Computed values

cesium tin lead iodide (Cs₄SnPb₃I₁₂) (I4/m, tetragonal); HSE06+D3(BJ) (remark: doubtful: it includes the strain energy of another functional's geometry); E_mix (ref. CsSnI₃ and CsPbI₃, both P4/mbm) -0.241 meV/atom